Simulation summary

When YPtIn (space group Pnma) (ISPIN = 1) is calculated with r²SCAN, the modulus of rigidity (G) is 26 GPa and the modulus of elasticity in tension is 73 GPa. When Fe<sub>2</sub>OsAs<sub>6</sub> (space group Pnnm) is calculated with r²SCAN, the net magnetization is 0.00 μB per atom.